{"compound": "hexagonal Si3Ti5 (10-10) surface", "space_group": "P63/mcm", "system": "outer planes as cut: Ti2/Ti2/Si2/Si2 at depths of 0.0/0.5/0.9/2.3 Å", "method": "RPBE//rev-vdW-DF2", "remark": "not checked against measurements", "workfunction [eV]": 3.49, "experimental value": "Si3Ti5 (P63/mcm): work function 3.71 eV"}
{"compound": "NiSi2 (553) surface", "system": "unreconstructed fluorite lattice, miscut from (111), terraces capped by a whole Si-Ni-Si triple layer, energetically preferred edge in PBEsol with chemical potentials halfway between their limits, 6-coordinate Ni as the most undercoordinated atom, bulk stoichiometry preserved", "method": "r²SCAN+rVV10 on rescaled PBEsol geometries", "remark": "not checked against measurements", "workfunction [eV]": 4.76}
{"compound": "hexagonal NbSi2 (10-10) surface", "space_group": "P6422", "system": "outer planes as cut: Si2/Si/Nb2/Si at depths of 0.0/0.7/1.4/2.2 Å", "method": "optB88-vdW//rev-vdW-DF2", "remark": "not checked against measurements", "workfunction [eV]": 4.58, "experimental value": "NbSi2 (P6222): work function 4.19 eV (298 K)"}
{"compound": "orthorhombic NiSi (101) surface", "space_group": "Pnma", "system": "outer planes as cut: Si/Si/Si/Si at depths of 0.0/0.6/1.4/2.0 Å, axes: 5.2 × 3.4 × 5.6 Å", "method": "RPBE//rev-vdW-DF2", "remark": "not checked against measurements", "workfunction [eV]": 4.69, "experimental value": "NiSi (Pnma): work function 4.82 eV"}